Dy17La2Cr4 (space group I-42m) by DFT-PBE → length of lattice vector a 11.10 Å, unit-cell edge length c 11.05 Å
GeWO5 (space group I4mm), under an applied pressure of 4 GPa by DFT-PBE → length of lattice vector a 5.081 Å, unit-cell edge length c 8.708 Å, calculated density 4.971 g/cm^3, ⟨dNN⟩ 1.805 Å, minimum distance from O to its nearest neighbors 1.792 Å, distance from O to its farthest first-shell neighbor 1.860 Å
Al3As2PO12 (space group C2), uniaxial strain ∥ [001]: -1.6% by DFT-PBE → length of lattice vector a 8.827 Å, b 5.179 Å, unit-cell edge length c 11.18 Å, calculated density 2.950 g/cm^3, ⟨dNN⟩ 1.666 Å, minimum distance from O to its nearest neighbors 1.537 Å
BaPbHf2O6 (space group P4/mmm), +2.25% biaxial strain parallel to (110) by DFT-PBEsol → length of lattice vector a 4.146 Å, unit-cell edge length c 8.444 Å, calculated density 9.130 g/cm^3, ⟨dNN⟩ 2.241 Å, minimum distance from Pb to its nearest neighbors 2.875 Å, distance from Pb to its farthest first-shell neighbor 2.987 Å
Ta3Nb3Ge2 (space group R32), uniaxial strain ∥ [0001]: -0.75% by DFT-PBEsol → length of lattice vector a 7.247 Å, unit-cell edge length c 8.786 Å, calculated density 12.05 g/cm^3, ⟨dNN⟩ 2.627 Å, minimum distance from Nb to its nearest neighbors 2.554 Å, distance from Nb to its farthest first-shell neighbor 3.162 Å
IrNi5Cu2Al8 (space group Cmmm), uniaxial strain ∥ [100]: -2.4% by DFT-PBEsol → length of lattice vector a 5.688 Å, b 8.294 Å, unit-cell edge length c 8.280 Å, calculated density 7.046 g/cm^3, ⟨dNN⟩ 2.493 Å, minimum distance from Ni to its nearest neighbors 2.459 Å
Si (space group C2/m), +0.8% biaxial strain parallel to (001) by DFT-PBEsol → length of lattice vector a 13.93 Å, b 3.877 Å, unit-cell edge length c 6.300 Å, calculated density 2.208 g/cm^3, ⟨dNN⟩ 2.343 Å, minimum distance from Si to its nearest neighbors 2.317 Å [experiment: unstrained Si (Fd-3m): density 2.33 g/cm³ (bulk)]
TiMo2Si2C5 (space group R3m), +1.5% uniaxial strain along [1-100] by DFT-PBE → length of lattice vector a 3.210 Å, unit-cell edge length c 40.75 Å, calculated density 4.927 g/cm^3, ⟨dNN⟩ 1.948 Å, minimum distance from Ti to its nearest neighbors 1.984 Å, distance from Ti to its farthest first-shell neighbor 2.120 Å
Pb3CdSe4 (space group C2/m), +3% biaxial strain parallel to (100) by DFT-r2SCAN → length of lattice vector a 13.77 Å, b 4.410 Å, unit-cell edge length c 7.671 Å, calculated density 7.628 g/cm^3, ⟨dNN⟩ 2.947 Å, minimum distance from Se to its nearest neighbors 2.885 Å
RuFe2Pd (space group P4/mmm), under an applied pressure of 4 GPa by DFT-PBEsol (remark: doubtful) → length of lattice vector a 2.996 Å, unit-cell edge length c 5.663 Å, calculated density 10.43 g/cm^3, ⟨dNN⟩ 2.536 Å, minimum distance from Pd to its nearest neighbors 2.574 Å, distance from Pd to its farthest first-shell neighbor 2.996 Å
LiMoPO5 (space group Pnma), +0.5% biaxial strain parallel to (100) by DFT (LDA) → length of lattice vector a 7.275 Å, b 6.538 Å, unit-cell edge length c 7.294 Å, calculated density 4.095 g/cm^3, ⟨dNN⟩ 1.682 Å, minimum distance from Mo to its nearest neighbors 1.883 Å
rhombohedral KNbO3 by DFT-PBE → length of lattice vector a 5.735 Å, unit-cell edge length c 7.059 Å, calculated density 4.460 g/cm^3, ⟨dNN⟩ 2.071 Å, closest interatomic contact involving niobium 1.893 Å [experiment: KNbO3 (Amm2): density 4.59 g/cm³ (298 K)]
Hf3Si3N8 (space group C2), under an applied pressure of 5 GPa by DFT-r2SCAN → length of lattice vector a 9.176 Å, b 7.294 Å, unit-cell edge length c 6.548 Å, calculated density 7.678 g/cm^3, ⟨dNN⟩ 1.785 Å, minimum distance from N to its nearest neighbors 1.688 Å
Co2NiCu2 (space group R3m), -1% biaxial strain in the (0001) plane by DFT-PBEsol → length of lattice vector a 2.444 Å, unit-cell edge length c 30.66 Å, calculated density 9.537 g/cm^3, ⟨dNN⟩ 2.426 Å, minimum distance from Cu to its nearest neighbors 2.444 Å, distance from Cu to its farthest first-shell neighbor 2.535 Å
Pd6GeSi2 (space group P-6), uniaxial strain ∥ [0001]: -0.75% by DFT-PBE → length of lattice vector a 6.640 Å, unit-cell edge length c 3.477 Å, calculated density 9.597 g/cm^3, ⟨dNN⟩ 2.500 Å, minimum distance from Pd to its nearest neighbors 2.452 Å, distance from Pd to its farthest first-shell neighbor 2.950 Å
In3Ga2P2As3 (space group R3m) by DFT-r2SCAN → length of lattice vector a 4.133 Å, unit-cell edge length c 50.87 Å, calculated density 5.101 g/cm^3, ⟨dNN⟩ 2.484 Å, minimum distance from As to its nearest neighbors 2.510 Å, distance from As to its farthest first-shell neighbor 2.639 Å
SnPtS2Te2 (space group P2/m), -1.5% biaxial strain parallel to (001) by DFT-PBEsol (remark: doubtful) → length of lattice vector a 5.530 Å
NiClI (space group R3m), under an applied pressure of 2 GPa by PBE+D3(BJ) → length of lattice vector a 3.654 Å, unit-cell edge length c 17.36 Å, calculated density 5.486 g/cm^3, ⟨dNN⟩ 2.509 Å, minimum distance from I to its nearest neighbors 2.632 Å, distance from I to its farthest first-shell neighbor 2.632 Å
CdHg5Te6 (space group C2) by DFT-PBE → length of lattice vector a 22.00 Å, b 4.791 Å, unit-cell edge length c 7.959 Å, calculated density 7.848 g/cm^3, ⟨dNN⟩ 2.751 Å, β angle of the conventional unit cell 108.4 deg
CaCu5-type LaNi5 (space group P6/mmm) by DFT-PBEsol → length of lattice vector a 4.922 Å, unit-cell edge length c 3.925 Å, calculated density 8.719 g/cm^3, ⟨dNN⟩ 2.493 Å [experiment: a = 5.015, c = 3.987 Å (CaCu5 type), density 8.3 g/cm³]
PbAl2TiO6 (space group I-42m), at 20 GPa by DFT-PBE → length of lattice vector a 5.076 Å, unit-cell edge length c 7.335 Å, calculated density 7.118 g/cm^3, ⟨dNN⟩ 1.938 Å, minimum distance from O to its nearest neighbors 1.834 Å, distance from O to its farthest first-shell neighbor 1.982 Å
InTe (space group I4/mcm) by DFT-PBEsol → length of lattice vector a 8.309 Å, unit-cell edge length c 7.045 Å, calculated density 6.622 g/cm^3, ⟨dNN⟩ 2.998 Å [experiment: a = 8.437, c = 7.139 Å (TlSe type, tetragonal), density 6.29 g/cm³ (298 K)]
GeGa4Te7 (space group P-3m1) by rev-vdW-DF2 (remark: doubtful) → length of lattice vector a 4.133 Å, unit-cell edge length c 21.59 Å
MoReS2Se2 (space group P-6m2) by PBE+D3(BJ) → length of lattice vector a 3.254 Å, unit-cell edge length c 12.15 Å, calculated density 7.511 g/cm^3, ⟨dNN⟩ 2.457 Å